r2SCAN+rVV10 run on Dy4Se3(01-15) surface (R-3m, no. 166) finished: work function φ = 2.96 eV
r2SCAN meta-GGA run on La2Pd3Au4 (Fmmm), (001) surface finished: work function φ = 4.28 eV
r2SCAN+rVV10 run on Nb3Te(211) surface (Pm-3n, no. 223) finished: work function φ = 3.81 eV
r2SCAN meta-GGA run on AlIrMg2(110) surface (F-43m, no. 216) finished: work function φ = 3.97 eV